{"formula": "Ta2Ti2Mo5", "sg": "Fmm2", "xc": "WC", "remark": "doubtful: it includes the strain energy of another functional's geometry", "energy of mixing from Ti4Mo5 and Ta4Mo5 in the Fmmm structure [meV/atom]": 2.910}